Computed values

Within r2SCAN, Nb2CoAl4 in Cm is found to have an energy of formation of -0.26 eV per atom.
Within LDA, RuAuCd2In2 in P4/mmm (remark: doubtful: it includes the strain energy of another functional's geometry) is found to have an energy of formation of 0.13 eV per atom.
MgMnRh2 in Fm-3m was studied in PBEsol (remark: not the ground state), where its energy of formation equals -0.24 eV per atom.
TaNb2Ni2Al7 in Cm was studied in PBEsol, where its energy of formation equals -0.28 eV per atom.
Within PBEsol, ScPdNS in P4/mmm is found to have an energy of formation of -0.84 eV per atom.
Nb3GaC2 in P6_3/mmc was studied in OFR2 (remark: doubtful: it includes the strain energy of another functional's geometry), where its energy of formation equals -0.67 eV per atom.
Within PBEsol, In5AlP5Sb in P3m1 is found to have an energy of formation of -0.19 eV per atom.
Cu2In3Bi2 in C2/m was studied in HSE06, where its energy of formation equals 0.05 eV per atom.
V5MnCo4 in P4/mmm was studied in PBEsol, where its energy of formation equals -0.13 eV per atom.
Within PET-OMat-S (machine-learned potential), Fe14CoPb in Cmmm is found to have an energy of formation of 0.14 eV per atom.
Fe6Si in R-3m (FM) was studied in PBEsol, where its energy of formation equals -0.22 eV per atom.
Within SOGGA, PrAgO3 in R-3c (remark: doubtful: the cells may be in different spin or electronic states, so their differences needn't come from the stated change) is found to have an energy of formation of -1.70 eV per atom.
Ti6AlSnC2 in Fm-3m was studied in optB88-vdW (remark: doubtful: it includes the strain energy of another functional's geometry), where its energy of formation equals -0.62 eV per atom.
ScAgGa in P-62m was studied in HSE06 (remark: doubtful: it includes the strain energy of another functional's geometry), where its energy of formation equals -0.43 eV per atom.
Ta3MoC4 in R-3m was studied in r²SCAN+SOC, where its energy of formation equals -0.52 eV per atom.
Within revTPSS, BiScO3 in Pcca (remark: doubtful: it includes the strain energy of another functional's geometry) is found to have an energy of formation of -2.29 eV per atom.
Within PBEsol, Ta2SnTe6 in C2/m (remark: doubtful: it includes the strain energy of another functional's geometry) is found to have an energy of formation of -0.33 eV per atom.
SnGe4Si7 in Cm was studied in LDA (remark: doubtful: it includes the strain energy of another functional's geometry), where its energy of formation equals 0.06 eV per atom.
Sc10Bi5Sb3Te2 in Amm2 was studied in MACE-MPA-0 (machine-learned potential), where its energy of formation equals -0.85 eV per atom.
Within HSE06, Ag2CdGeSSe3 in Amm2 is found to have an energy of formation of -0.41 eV per atom.
Within LDA, Ca2IrAlO6 in C2/m (remark: doubtful: it includes the strain energy of another functional's geometry) is found to have an energy of formation of -2.81 eV per atom.
Within optB86b-vdW, Y4PdCu2Zn in R-3m (remark: doubtful: it includes the strain energy of another functional's geometry) is found to have an energy of formation of -0.46 eV per atom.
Within BEEF-vdW, Sr2AgAl in P2_1/m is found to have an energy of formation of -0.21 eV per atom.
Within PET-OMat-S (machine-learned potential), Ag3AlS4 in Pc is found to have an energy of formation of -0.31 eV per atom.